1. B<sub>2</sub>C<sub>8</sub>N<sub>8</sub>Zn (P-3m1, No. 164): PET-OMAD-S+D3(BJ) (machine-learned potential) volume per atom 15 Å³/atom
2. AuBa<sub>3</sub> (110) surface (Cmcm, No. 63), 4.2 Å thick film: TM (remark: doubtful) electronic density of states near the Fermi level (within about 0.2 eV) 1.416 states/eV per atom
3. La<sub>2</sub>Se<sub>3</sub> (0001) surface (R-3c, No. 167), 13.0 Å thick film: HSE06 ⟨d<sub>NN</sub>⟩ 2.935 angstrom, film thickness measured between the outermost atomic centers 10.16 angstrom, shortest interatomic distance 2.867 angstrom
4. ordered Cs<sub>0.5</sub>Na<sub>0.5</sub>MgSb (P4mm, No. 99), Sn replacing Sb (Sn<sub>Sb</sub>) (site 2 of 2), on 1 of 8 sublattice sites: optB86b-vdW (remark: doubtful) computed largest E<sub>g</sub> near the Fermi energy 0.443 eV
5. AgCdKSe<sub>2</sub> (P-1, No. 2), Li replacing Ag (Li<sub>Ag</sub>) (site 2 of 2), on 1 of 6 sublattice sites: r²SCAN (remark: doubtful: it includes the strain energy of another functional's geometry) substitutional energy -1.5 eV
6. HfN (P6<sub>3</sub>/mmc, No. 194), neutral missing Hf atom (v<sub>Hf</sub>), N-rich limit, 36-atom supercell: PET-MAD-S 1.6 (machine-learned potential) formation energy E<sub>f</sub> -0.4 eV
7. ordered SnS<sub>0.5</sub>Se<sub>1.5</sub> (Cm, No. 8), sheet, 1L nanosheet: HSE06+D3 ⟨d<sub>NN</sub>⟩ 2.635 angstrom, height difference Δz between the highest and lowest atoms 3.163 angstrom, length of lattice vector a 3.772 angstrom, b lattice parameter 6.522 angstrom
8. AuSc (110) surface (Pm-3m, No. 221), 14.2 Å thick film: r2SCAN+SOC E<sub>vac</sub> − E<sub>F</sub> 3.7 eV
9. Mg<sub>2</sub>S<sub>5</sub>SeZn<sub>4</sub> (Cm, No. 8), Ga replacing Zn (Ga<sub>Zn</sub>) (site 2 of 4), on 1 of 12 sublattice sites: HSE06 computed largest E<sub>g</sub> near the Fermi energy 2.227 eV, maximum site-projected spin moment 0.247 μ_B
10. Co<sub>2</sub>Ni, (001) film, ~10 Å thick ({100} of the parent cubic lattice): HSE06 (remark: doubtful) DOS spin polarization near E<sub>F</sub> -9.04 %
11. Gd3CI3 (P21/m), Zr substituting for Gd (3-fold site), 1 in 12: r²SCAN (remark: doubtful: it includes the strain energy of another functional's geometry) substitutional energy 0.5 eV
12. InGa5P2As4 (Pmm2), Sn substituting for Ga (site 1 of 5), 1 in 10: r²SCAN length of lattice vector a 4.076 angstrom, b lattice parameter 4.050 angstrom, c lattice constant 17.04 angstrom, average bond length at the dopant site (4 nearest neighbors) 2.562 angstrom, lattice volume change on a per-atom basis 2.999 %
13. LaLuO<sub>3</sub> (11-20) surface (P3m1, No. 156), 5.6 Å thick film: PBEsol EA 1.4 eV
14. TiAu3Zn2 (P4/mmm), Li substituting for Zn, 1 in 8: TASK electronic density of states near the Fermi level (within about 0.4 eV) 0.387 states/eV per atom, DOS spin polarization near E<sub>F</sub> 18.89 %, net spin magnetisation per cell 5.554 μ_B, maximum site-projected spin moment 1.129 μ_B
15. La<sub>10</sub>O<sub>3</sub>Sn<sub>4</sub> (I4/mmm, No. 139), Bi replacing Sn (Bi<sub>Sn</sub>) (9-fold site), on 1 of 8 sublattice sites: r²SCAN electronic density of states near the Fermi level (within about 0.4 eV) 0.851 states/eV per atom
16. NiRhV<sub>6</sub> (Pm-3, No. 200): AM05 electronic density of states near the Fermi level (within about 0.4 eV) 1.132 states/eV per atom
17. AgPt<sub>2</sub> (001) surface (P2<sub>1</sub>/m, No. 11), 8.3 Å thick film: r2SCAN+SOC E<sub>vac</sub> − E<sub>F</sub> 4.6 eV
18. BiGaO<sub>3</sub> (Pmc2<sub>1</sub>, No. 26): PBEsol ΔE<sub>f</sub> -1.6 eV per atom
19. ordered Zr<sub>0.75</sub>Ti<sub>0.25</sub>Te<sub>2</sub> (C2/m, No. 12), neutral interstitial F (F<sub>i</sub>), 24-atom supercell, elemental reference states: r2SCAN+SOC (remark: doubtful: it includes the strain energy of another functional's geometry) formation energy E<sub>f</sub> -2.0 eV
20. magnetite (Fe<sub>3</sub>O<sub>4</sub>) (Fd-3m, No. 227), Re replacing Fe (Re<sub>Fe</sub>) (6-fold site), 16.7% Re doping: HSE06 (remark: doubtful) net spin magnetisation per cell 19 μ_B, maximum site-projected spin moment 4.063 μ_B
21. Cu<sub>8</sub>Ti<sub>7</sub>W (Amm2, No. 38), neutral missing Ti atom (v<sub>Ti</sub>) (site 2 of 5), 32-atom supercell: r2SCAN+SOC electronic density of states near the Fermi level (within about 0.4 eV) 0.727 states/eV per atom
22. NiFe3Co3 (Fmm2): PBEsol computed energy gap 0.0 eV
23. AsBaSc (P4/nmm, No. 129), Pb replacing As (Pb<sub>As</sub>), on 1 of 8 sublattice sites: PBEsol substitutional energy 1.9 eV
24. Ag2InSe2S (Cc): r²SCAN ΔE<sub>f</sub> -0.3 eV per atom